First-principles data

DFT (r2SCAN) gives LiAlB2O5 in C2/c a volume per atom of 11.2 A^3/atom. DFT (r2SCAN) gives NiCaN2 in #38 a volume per atom of 11.7 A^3/atom. vdW-DF3-opt2 predicts that CdHSI in #31 has a volume per atom of 23.5 A^3/atom. DFT (r2SCAN) gives SrAsH in #63 a volume per atom of 20.2 A^3/atom.